Simulation summary

- Sr2Ag3Zn4Ga (#115): DFT-r2SCAN Im ε_inter at ħω = 0.5 eV 96, Im ε_inter at ħω = 0.75 eV 50, Im ε_inter at ħω = 1 eV 44, Im ε_inter at ħω = 1.25 eV 34, Im ε_inter at ħω = 1.5 eV 23, Im ε_inter at ħω = 2 eV 15
- Sc4Te3Se (Cmmm): DFT-r2SCAN Im ε_inter at ħω = 3 eV 4.3, Im ε_inter at ħω = 5 eV 7.9
- W5Mo6Al (#71): DFT-r2SCAN Im ε_inter at ħω = 3 eV 24, Im ε_inter at ħω = 5 eV 20
- NbB (niobium monoboride) (#62): DFT-r2SCAN Im ε_inter at ħω = 0.5 eV 48, Im ε_inter at ħω = 0.75 eV 40, Im ε_inter at ħω = 1 eV 36, Im ε_inter at ħω = 1.25 eV 28, Im ε_inter at ħω = 1.5 eV 26, Im ε_inter at ħω = 2 eV 23
- SrPtGeSi (#63): DFT-r2SCAN Im ε_inter at ħω = 0.5 eV 42, Im ε_inter at ħω = 0.75 eV 23, Im ε_inter at ħω = 1 eV 23, Im ε_inter at ħω = 1.25 eV 15, Im ε_inter at ħω = 1.5 eV 15, Im ε_inter at ħω = 2 eV 9.8
- Zr3Pd4Cu2 (#12): DFT-r2SCAN Im ε_inter at ħω = 3 eV 16, Im ε_inter at ħω = 5 eV 13
- Sc2Rh5GeB2 (#127): DFT-r2SCAN Im ε_inter at ħω = 0.5 eV 53, Im ε_inter at ħω = 0.75 eV 44, Im ε_inter at ħω = 1 eV 29, Im ε_inter at ħω = 1.25 eV 22, Im ε_inter at ħω = 1.5 eV 21, Im ε_inter at ħω = 2 eV 18
- ordered ScTa0.5Nb0.5Ge (#115): DFT-r2SCAN Im ε_inter at ħω = 3 eV 17, Im ε_inter at ħω = 5 eV 8.0
- ZrNb2Mo2 (#63): DFT-r2SCAN Im ε_inter at ħω = 0.5 eV 103, Im ε_inter at ħω = 0.75 eV 48, Im ε_inter at ħω = 1 eV 36, Im ε_inter at ħω = 1.25 eV 26, Im ε_inter at ħω = 1.5 eV 24, Im ε_inter at ħω = 2 eV 26
- Y6RhGa2 (#189): DFT-r2SCAN Im ε_inter at ħω = 0.5 eV 72, Im ε_inter at ħω = 0.75 eV 64, Im ε_inter at ħω = 1 eV 40, Im ε_inter at ħω = 1.25 eV 31, Im ε_inter at ħω = 1.5 eV 21, Im ε_inter at ħω = 2 eV 11
- SrZnGa (Imm2): DFT-r2SCAN Im ε_inter at ħω = 0.5 eV 17, Im ε_inter at ħω = 0.75 eV 27, Im ε_inter at ħω = 1 eV 45, Im ε_inter at ħω = 1.25 eV 26, Im ε_inter at ħω = 1.5 eV 20, Im ε_inter at ħω = 2 eV 27
- RuZn3 (#139): DFT-r2SCAN Im ε_inter at ħω = 3 eV 14, Im ε_inter at ħω = 5 eV 11
- MgFeRh4Ga2 (#123): DFT-r2SCAN Im ε_inter at ħω = 3 eV 17, Im ε_inter at ħω = 5 eV 5.9
- Sc3Rh2 (#123): DFT-r2SCAN Im ε_inter at ħω = 0.5 eV 80, Im ε_inter at ħω = 0.75 eV 49, Im ε_inter at ħω = 1 eV 42, Im ε_inter at ħω = 1.25 eV 24, Im ε_inter at ħω = 1.5 eV 16, Im ε_inter at ħω = 2 eV 12
- CaPdZn2 (#62): DFT-r2SCAN Im ε_inter at ħω = 0.5 eV 72, Im ε_inter at ħω = 0.75 eV 53, Im ε_inter at ħω = 1 eV 36, Im ε_inter at ħω = 1.25 eV 27, Im ε_inter at ħω = 1.5 eV 21, Im ε_inter at ħω = 2 eV 14
- Ac2Au4ZnSi3 (#115): DFT-r2SCAN Im ε_inter at ħω = 0.5 eV 81, Im ε_inter at ħω = 0.75 eV 32, Im ε_inter at ħω = 1 eV 22, Im ε_inter at ħω = 1.25 eV 17, Im ε_inter at ħω = 1.5 eV 14, Im ε_inter at ħω = 2 eV 16
- ZrTa14W (#65): DFT-r2SCAN Im ε_inter at ħω = 3 eV 15, Im ε_inter at ħω = 5 eV 14
- Nb2PtSe4S2 (#12): r²SCAN+rVV10 Im ε_inter at ħω = 0.5 eV 14, Im ε_inter at ħω = 0.75 eV 7.2, Im ε_inter at ħω = 1 eV 4.1, Im ε_inter at ħω = 1.25 eV 3.8, Im ε_inter at ħω = 1.5 eV 6.3, Im ε_inter at ħω = 2 eV 7.1
- Sr2Ag4ZnIn3 (#115): DFT-r2SCAN Im ε_inter at ħω = 0.5 eV 67, Im ε_inter at ħω = 0.75 eV 46, Im ε_inter at ħω = 1 eV 29, Im ε_inter at ħω = 1.25 eV 24, Im ε_inter at ħω = 1.5 eV 21, Im ε_inter at ħω = 2 eV 9.5
- Sm3Tl5 (#63): DFT-r2SCAN Im ε_inter at ħω = 3 eV 15, Im ε_inter at ħω = 5 eV 7.2
- CaLaZnSn (#216): DFT-r2SCAN Im ε_inter at ħω = 3 eV 8.9, Im ε_inter at ħω = 5 eV 5.3
- CuAuSb (P4/nmm): DFT-r2SCAN Im ε_inter at ħω = 3 eV 11, Im ε_inter at ħω = 5 eV 5.2
- SrAlSi (#194): DFT-r2SCAN Im ε_inter at ħω = 3 eV 12, Im ε_inter at ħω = 5 eV 6.4
- MgAuGe (#216): DFT-r2SCAN Im ε_inter at ħω = 3 eV 12, Im ε_inter at ħω = 5 eV 7.4
- Ti4ZnGa11 (P4mm): DFT-r2SCAN Im ε_inter at ħω = 3 eV 21, Im ε_inter at ħω = 5 eV 16
- Ti2CrAu (P4/mmm): DFT-r2SCAN Im ε_inter at ħω = 3 eV 21, Im ε_inter at ħω = 5 eV 6.6
- CaIrPd (#74): DFT-r2SCAN Im ε_inter at ħω = 0.5 eV 46, Im ε_inter at ħω = 0.75 eV 35, Im ε_inter at ħω = 1 eV 42, Im ε_inter at ħω = 1.25 eV 41, Im ε_inter at ħω = 1.5 eV 34, Im ε_inter at ħω = 2 eV 20
- CeReH9 (P63/mmc): DFT-r2SCAN Im ε_inter at ħω = 0.5 eV 5.8, Im ε_inter at ħω = 0.75 eV 12, Im ε_inter at ħω = 1 eV 5.3, Im ε_inter at ħω = 1.25 eV 5.3, Im ε_inter at ħω = 1.5 eV 3.6, Im ε_inter at ħω = 2 eV 1.3
- CuAuTe (#12): r²SCAN+rVV10 Im ε_inter at ħω = 3 eV 14, Im ε_inter at ħω = 5 eV 8.5
- Fe3Si (P63/mmc): DFT-r2SCAN Im ε_inter at ħω = 3 eV 13, Im ε_inter at ħω = 5 eV 8.1
- Pd9AuAl2 (#123): DFT-r2SCAN Im ε_inter at ħω = 3 eV 11, Im ε_inter at ħω = 5 eV 5.5
- Ti6C3ON2 (#12): DFT-r2SCAN Im ε_inter at ħω = 3 eV 9.7, Im ε_inter at ħω = 5 eV 9.2